Calculated properties

According to MACE-MPA-0 (machine-learned potential), a B_i^0 center in Ru6TaW (P4/mmm) (32-atom cell, from the pure elements) has a defect formation enthalpy ΔHf of -1.05 eV.
According to PBEsol, a Va_Al^0 center in Al2CuNi3 (Cmmm) (36-atom cell, from the pure elements) has a defect formation enthalpy ΔHf of 2.69 eV.
At the r2SCAN level, an Y_Ir^0 center (5-fold site) in CaBe2Ge2-type Ir2Si2Y (30-atom cell, from the pure elements) (remark: doubtful: it includes the strain energy of another functional's geometry) shows a defect formation enthalpy ΔHf of 3.98 eV.
According to HSE06, a Va_Al^0 center (site 2 of 3) in Al6As5P (P-4m2) (48-atom cell, from the pure elements) (remark: doubtful: it includes the strain energy of another functional's geometry) has a defect formation enthalpy ΔHf of 4.12 eV.
According to optB88-vdW, a Pd_i^0 center in HgPd5Se (P4/mmm) (28-atom cell, from the pure elements) (remark: doubtful: it includes the strain energy of another functional's geometry) has a defect formation enthalpy ΔHf of 1.46 eV.
According to OFR2, a Va_Sn^0 center (next to 4 Si) in CSi9Sn2 (P3m1) (36-atom cell, from the pure elements) (remark: doubtful: it includes the strain energy of another functional's geometry) has a defect formation enthalpy ΔHf of 1.31 eV.
At the r2SCAN+D3(BJ)-ATM level, a Va_C^0 center (next to 2 Ti and 4 V) in CTiV (I-4m2) (30-atom cell, from the pure elements) shows a defect formation enthalpy ΔHf of 2.65 eV.
According to PET-OMAD-S (machine-learned potential), a Va_Cu^0 center in Cu2Ge4NbV (P4mm) (32-atom cell, from the pure elements) has a defect formation enthalpy ΔHf of 0.60 eV.